Calculated properties

[WC] monoclinic As1 Li1 S1 Se1 (Cm) (remark: doubtful: it includes the strain energy of another functional's geometry): E_form = -0.61 eV atom⁻¹
[PBEsol] rhombohedral Cu6 Mn3 Ni6 Sc1 (R3): net magnetic moment μ = 0.70 μB/atom
[vdW-DF2] cubic Ag3 Pt1 (Pm-3m), substitutional Fe on the Pt site (Fe_Pt), 1 in 8 (remark: doubtful: it includes the strain energy of another functional's geometry): ΔE_sub = 1.34 eV
[HSE06] triclinic Ba2 Cl2 Ni1 O10 Te4 (P-1), neutral O vacancy (V_O) (site 1 of 5), 38-atom cell: mean outward NN displacement Δr around the defect = -0.263 Å, maximum host-atom displacement Δr_max = 0.389 Å